We ran ωB97M-V/SMD//B3LYP-D4 on the aqueous reaction of OH⁻ and N(CH3)4⁺ with Si(NH2)F2-N(SiH3)2 (a model cluster for Si3N4) that breaks the Si–N bond (3 more waters included explicitly, 1 mol dm⁻³ etchant with its components already associated, proceeds associatively) (remark: this method missed its lab check) and found that its fourth transition-state free energy with respect to infinitely separated reactants (silicon–nitrogen bond cleavage, 25 °C) is 0.9 kJ mol⁻¹ and its ΔG(separated reactants → product complex) at 25 °C is -80.2 kJ mol⁻¹.